First-principles data

r²SCAN+rVV10 run on rhombohedral cesium lithium neptunium selenide (Cs₃LiNp₃Se₈) (R-3m, #166) finished: size of the Li NMR quadrupolar coupling CQ = 0.023 MHz, highest Li NQR frequency = 0.012 MHz